mBEEF run on RbAgCdTe2 in I-4m2 finished: calculated band gap = 1.4 eV
HSEsol run on Ag2CdSnS4 in I-42m, on the lattice of Ag2ZnSnS4 finished: calculated band gap = 1.3 eV
AK13 run on ordered Ga0.2Sc0.8N in I4/m finished: calculated band gap = 1.3 eV
DFT-LDA run on Ge5SiC2 in R3m finished: calculated band gap = 0.0 eV
optB86b-vdW run on IrRhCdGa in F-43m finished: calculated band gap = 0.0 eV
HSE06 hybrid DFT run on CsCd4Bi3 in P4/mmm finished: calculated band gap = 0.0 eV
SG4 run on YOs2GeAs in I4mm finished: calculated band gap = 0.0 eV
HSE06 hybrid DFT run on rhombohedral LaAlO3 in R-3c finished: calculated band gap = 5.3 eV; vs experiment: band gap = 5.6 eV (perovskite)
HSE06 hybrid DFT run on Ir2AgAuSn8 in I4/mmm, +2.25% shear strain between [001] and [100] finished: calculated band gap = 0.0 eV
GW (G₀W₀@r²SCAN) run on Cu2TlAlSe3S in P1 finished: calculated band gap = 0.3 eV
vdW-DF3-opt1 run on LaOsGe3 in I4mm finished: calculated band gap = 0.0 eV
sX-LDA run on ordered Cd0.25Zn0.5Hg0.25Se0.25Te0.75 in Cm, -1% biaxial strain in the (001) plane finished: calculated band gap = 0.9 eV
HSE12 run on ordered Sc0.5Ga0.25Al0.25N in P4/mmm finished: calculated band gap = 2.0 eV
TASK run on ordered In0.5Ga0.25Al0.25Sb0.75P0.25 in P1 finished: calculated band gap = 1.1 eV
HSE06 hybrid DFT run on InAl3Sb4 in I4/mmm finished: calculated band gap = 0.0 eV
HSE06 hybrid DFT run on ordered Mg0.5Zn0.5O in P-3m1, +0.5% uniaxial strain along [0001] finished: calculated band gap = 3.7 eV; vs experiment: Mg0.5Zn0.5O (alloy): band gap = 4.5 eV (film)
r2SCAN meta-GGA run on thortveitite-type In2Si2O7, -2.4% uniaxial strain along [010] finished: calculated band gap = 3.7 eV
HSE06 hybrid DFT run on SnGeSe3 in R-3 finished: calculated band gap = 0.0 eV
r2SCAN meta-GGA run on NbAsS in Immm, -1.5% uniaxial strain along [001] finished: calculated band gap = 0.0 eV
B3PW91 run on 4H-ZnS in P63mc, +2.25% shear strain between [1-100] and [11-20] finished: calculated band gap = 3.7 eV; vs experiment: unstrained ZnS (4H, P63mc): band gap = 3.85 eV
HSE06+D3(BJ) run on Pt4ZrS5Se5 in P3m1 finished: calculated band gap = 0.4 eV
optPBE-vdW run on ZnBiBr in Cmcm finished: calculated band gap = 0.0 eV
HSE12s run on InBi in P4/nmm finished: calculated band gap = 0.0 eV
HSE06 hybrid DFT run on NaLiZrSe3 in C2/m, -1.6% biaxial strain in the (001) plane finished: calculated band gap = 1.7 eV
r²SCAN+D3(BJ)-ATM run on MgAg2SnS4 in P-42m, -3% biaxial strain in the (001) plane, other dimensions held finished: calculated band gap = 1.1 eV
HSE06 hybrid DFT run on ZrNb2N3 in R32 finished: calculated band gap = 0.0 eV
DSH run on ordered RbNaSe0.5Te0.5 in P4mm, on the lattice of Cs2Na2SeTe finished: calculated band gap = 3.3 eV
HSE06 hybrid DFT run on V3O4 in I4/mmm (remark: doubtful) finished: calculated band gap = 0.0 eV
r²SCAN+D3(BJ) run on GeSe2 in C2221, on the lattice of SiSe2 finished: calculated band gap = 1.6 eV; vs experiment: unstrained GeSe2 (amorphous): optical gap = 2.18 eV (298 K, Tauc gap)
r²SCAN+rVV10 run on Cd2Zn3S2Se3 in R3m finished: calculated band gap = 1.2 eV
HSE06 hybrid DFT run on GaAl3As2BiSb in Cm finished: calculated band gap = 0.7 eV
HISS run on W2IrCu in Cmmm finished: calculated band gap = 0.0 eV